[r2SCAN meta-GGA] B₃O₁₂PaTa₂ (120) surface (P1̄, #2): surface energy γ = 0.69 J/m^2
[r2SCAN meta-GGA] AlB₄Dy (211) surface (Pbam, #55): surface energy γ = 2.02 J/m^2
[r2SCAN meta-GGA] BeCu (110) surface (P2₁3, #198): surface energy γ = 1.98 J/m^2
[r2SCAN+rVV10] Cs₄F₁₀Na₂O₂Y₂ (011) surface (Fmmm, #69): surface energy γ = 0.49 J/m^2
[r2SCAN meta-GGA] ZrSi2 (P42/nmc), (111) surface: surface energy γ = 1.69 J/m^2
[r2SCAN meta-GGA] AlF₆Sc (112̄0) surface (R3̄, #148): surface energy γ = 0.95 J/m^2
[r2SCAN meta-GGA] BaLaSbSe (101̄4) surface (R3m, #160): surface energy γ = 0.42 J/m^2
[r2SCAN meta-GGA] HfOZr (0001) surface (P31m, #157): surface energy γ = 1.69 J/m^2
[r2SCAN meta-GGA] N₃YZr₂ (110) surface (P4/nmm, #129): surface energy γ = 1.27 J/m^2
[r2SCAN meta-GGA] Au₃Ge₃Li₁₀Te₂ (0001) surface (R3m, #160): surface energy γ = 0.21 J/m^2
[DFT (PBEsol)] InNb₆Sb (111) surface (Pm3̄, #200): surface energy γ = 2.19 J/m^2
[r2SCAN+rVV10] PrRbS₃Zn (001) surface (Pnma, #62): surface energy γ = 0.46 J/m^2
[r2SCAN meta-GGA] Ge₂LiMn₃Te₆ (111) surface (C2/m, #12): surface energy γ = 0.33 J/m^2
[r2SCAN+rVV10] GeO₄Sn₃ (112̄0) surface (R3, #146): surface energy γ = 0.67 J/m^2
[r2SCAN meta-GGA] BaBiK (110) surface (F4̄3m, #216): surface energy γ = 0.35 J/m^2
[r2SCAN+rVV10] Bi₃O₂Sr₇ (101) surface (I4/mmm, #139): surface energy γ = 0.59 J/m^2